Cd4HgSSe4 [Imm2], neutral Se vacancy (site 3 of 4), 30-atom cell by HISS => calculated widest gap near the Fermi level 1.808 eV, calculated gap between filled and empty levels 1.808 eV
ordered Sc0.5Al0.5N [Pm], Ge_Al (site 3 of 4), substitution level 1/8 by HSE06 => calculated widest gap near the Fermi level 3.441 eV, calculated gap between filled and empty levels 0.000 eV
ordered Cd0.25Zn0.75S0.5Se0.5 [R3m] by DSH => calculated widest gap near the Fermi level 2.943 eV, calculated gap between filled and empty levels 2.943 eV
trivanadium heptaoxide [Pmmn] by r²SCAN+rVV10 => calculated widest gap near the Fermi level 1.730 eV, calculated gap between filled and empty levels 0.242 eV